r2SCANh predicts that Be₂PbSnP₄ (I-4, tetragonal) has a formation energy of -0.21 eV atom⁻¹.
r²SCAN predicts that Ba₂₄MoTe₁₅O₇₂ (P3m1, trigonal) has a formation energy of -2.22 eV atom⁻¹.
r²SCAN gives HfZr₃BN₃ (Pm-3m, cubic) a formation energy of -1.66 eV atom⁻¹.
r²SCAN predicts that Cu₆₄N (Fm-3m, cubic) (no spin) has a formation energy of 0.03 eV atom⁻¹.